With r2SCAN, we obtain for Fe2GaRu3 [P4/mmm] a ρ of 10.18 g/cc, an E_compound − E_competing phases of 49 meV per atom, a cohesive energy per atom of 5.28 eV/atom and a DOS at E_F of 0.75 per eV per atom.
With r²SCAN+rVV10, we obtain for molybdenum triselenide [P-1] (spin-restricted) a ρ of 6.63 g/cc, a cohesive energy per atom of 3.85 eV/atom and a DOS at E_F of 0.611 per eV per atom.
In the lab, FeVO4 (phase not stated) shows a density of 3.65 g/cm³ (crystalline phase). Calculations on iron vanadate [P-42_1m] with r²SCAN+U yield a ρ of 4.73 g/cc and an E_compound − E_competing phases of 83 meV per atom.
With r²SCAN+rVV10, we obtain for Bi2Ge2S5 [Pm] a ρ of 5.75 g/cc, an E_compound − E_competing phases of 36 meV per atom and a cohesive energy per atom of 3.53 eV/atom.
With r2SCAN, we obtain for Ag2RhHfO5 [P1] a ρ of 8.33 g/cc, an E_compound − E_competing phases of 66 meV per atom, a cohesive energy per atom of 5.10 eV/atom and a DOS at E_F of 0.14 per eV per atom.
With r²SCAN+U, we obtain for In2Mg2O5 [C2/c] (spin-restricted) a ρ of 5.78 g/cc.
With r²SCANh, we obtain for H3MgNi2 [Cmce] a ρ of 5.34 g/cc and an E_compound − E_competing phases of -29 meV per atom.
With r²SCAN+U+rVV10, we obtain for BiCrGeO5 [C2/c] a ρ of 7.07 g/cc and an E_compound − E_competing phases of 34 meV per atom.